{"compound": "K2Mg4TiF14", "space_group": "C2/m, #12", "method": "r2SCAN", "average surface energy of the equilibrium crystal shape [J m⁻²]": 0.30, "largest {hkl} Wulff area fraction [%]": 60, "degree of flatness of the equilibrium particle shape": 2.72, "Wulff shape elongation": 1.54, "equilibrium morphology sphericity": 0.72, "formation energy at a particle size of 5 nm [eV per atom]": -3.653}
{"compound": "Co3BeSi2P2", "space_group": "R-3m, #166", "method": "r2SCAN", "density ρ [g/cm³]": 5.52, "formation energy with respect to competing phases [meV/atom]": 150, "cohesive energy [eV per atom]": 4.61, "N(EF) [per eV per atom]": 0.18}
{"compound": "Ni2ZnGa", "space_group": "P4/mmm", "method": "r2SCAN", "density ρ [g/cm³]": 8.92, "formation energy with respect to competing phases [meV/atom]": 15, "cohesive energy [eV per atom]": 3.72, "N(EF) [per eV per atom]": 0.50}
{"compound": "Na2BaBi3TcO13", "space_group": "P-3, #147", "method": "HSE06", "computed VBM–CBM gap [eV]": 2.74}
{"compound": "LaThRu2", "space_group": "Pmmn", "method": "r2SCAN", "mean atomic volume [A^3/atom]": 22.6}
{"compound": "Cs2NiTe3", "space_group": "P21/m, #11", "method": "r²SCAN+rVV10", "net magnetization [μ_B/atom]": 0.00}
{"compound": "RaMgSi", "space_group": "P4/nmm", "method": "r2SCAN", "formation energy [eV per atom]": -0.37}
{"compound": "MgGa2SnAs4", "space_group": "I-42m, #121", "method": "r²SCAN+rVV10", "density ρ [g/cm³]": 4.87, "formation energy with respect to competing phases [meV/atom]": 24, "cohesive energy [eV per atom]": 3.35}
{"compound": "W5Mo7", "space_group": "P2/m, #10", "method": "r2SCAN", "net magnetization [μ_B/atom]": 0.00}
{"compound": "HfTi36Si17N18", "space_group": "P-6m2", "method": "PBEsol", "density ρ [g/cm³]": 5.00, "formation energy with respect to competing phases [meV/atom]": 49, "N(EF) [per eV per atom]": 0.38}
{"compound": "stannite-type Cu2ZnSiTe4", "method": "r2SCAN", "computed dE_g/d ln V [eV]": -1.62, "hydrostatic pressure coefficient of Eg [meV per GPa]": 28.6, "computed change in the minimum direct gap per unit volumetric strain [eV]": -3.13}
{"compound": "HfRu8Si7", "space_group": "P4/mmm, #123", "method": "r2SCAN", "bulk modulus B [GPa]": 269}
{"compound": "PbCeSi2O8", "space_group": "I-4m2", "system": "(100) surface, on: anion", "method": "r2SCAN", "anion-site hydrogen adsorption energy ΔE_ads [eV]": -1.99}
{"compound": "Chevrel-phase CeMo6Se8", "space_group": "R-3, #148", "method": "r2SCAN", "mean atomic volume [A^3/atom]": 21.1}
{"compound": "Au2SiO3", "space_group": "C2/c, #15", "system": "(10-1) facet", "method": "r2SCAN", "specific surface energy [J m⁻²]": 0.80}
{"compound": "LiAl5Sb4Te2", "space_group": "Cm, #8", "method": "r²SCAN+rVV10", "computed VBM–CBM gap [eV]": 1.32}
{"compound": "tau1-Fe3Al3Si2", "method": "r2SCAN", "mean atomic volume [A^3/atom]": 12.3}
{"compound": "Ag2HgCl4", "space_group": "Fd-3m, #227", "method": "HSE06", "computed direct band gap [eV]": 2.18, "computed energy gap including spin-orbit interaction [eV]": 2.16}
{"compound": "Cs2Hg3C22", "space_group": "P-1", "method": "r2SCAN", "formation energy [eV per atom]": -0.04}
{"compound": "PdZn15P32", "space_group": "P1, #1", "method": "HSE06", "computed VBM–CBM gap [eV]": 0.54}
{"compound": "α-Cs2MoO4", "space_group": "Pnma", "observed": "density = 4.36 g/cm³ (orthorhombic, ceramic, 298 K, theoretical density from X-ray lattice parameters, powder XRD)", "method": "r2SCAN", "density ρ [g/cm³]": 4.36, "formation energy with respect to competing phases [meV/atom]": -165, "cohesive energy [eV per atom]": 4.91}
{"compound": "Sn2IrO6", "space_group": "Pmma", "method": "r2SCAN", "remark": "the magnetic order is undecided", "largest atom-resolved magnetic moment [μ_B]": 0.25, "magnetic polarization J [T]": 0.00, "Fermi-level spin polarization magnitude [%]": 0.00, "energy of the lowest non-ferromagnetic order relative to the ferromagnetic state [meV per magnetic atom]": -2}
{"compound": "Fe19As10", "space_group": "P4, #75", "method": "r2SCAN", "mean atomic volume [A^3/atom]": 14.1}
{"compound": "Cs3Sc8Th3Se16", "space_group": "P3m1, #156", "method": "PBEsol", "mean atomic volume [A^3/atom]": 26.4}
{"compound": "hexagonal Ni2In", "space_group": "P63/mmc, #194", "system": "(10-11) facet, no spin", "method": "PBEsol", "E_vac − EF [eV]": 4.41}
{"compound": "CeTaNb2C4", "space_group": "R-3m", "method": "r2SCAN", "bulk modulus B [GPa]": 259}
{"compound": "Hg10GeTcTe4S8", "space_group": "P1", "method": "r²SCAN+rVV10", "bulk modulus B [GPa]": 34}
{"compound": "Zr3Ru2OsB3", "space_group": "Amm2, #38", "system": "(051) facet", "method": "r2SCAN", "specific surface energy [J m⁻²]": 2.90}
{"compound": "Zr3InC2Bi", "space_group": "P2/m, #10", "method": "r2SCAN", "bulk modulus B [GPa]": 111}
{"compound": "Li2Cu2HgZnSn2S8", "space_group": "P-4, #81", "method": "HSE06", "computed energy gap including spin-orbit interaction [eV]": 1.83}
{"compound": "KZr2NiIr3PdAl2SbAs", "space_group": "R3m, #160", "method": "r2SCAN", "formation energy [eV per atom]": -0.85}
{"compound": "AgZnAlTe3", "space_group": "Cm, #8", "system": "interstitial H atom", "method": "r²SCAN+rVV10, against HSE06's band edges", "donor depth below Ec [eV]": 1.20, "acceptor ionization energy ΔEA from the valence band edge [eV]": 0.36, "deepest defect transition level, from the nearer of the VBM and CBM [eV]": 0.36, "formation energy of interstitial H⁺ with the Fermi level at the valence band maximum [eV]": 1.27}